{"formula": "AlF3(01-12)/CoF2(100) interface", "xc": "r2SCAN+rVV10", "ideal work of separation [J/m^2]": 1.33, "shortest interatomic distance across the interface [Å]": 1.82, "interfacial dipole shift [eV]": 2.01}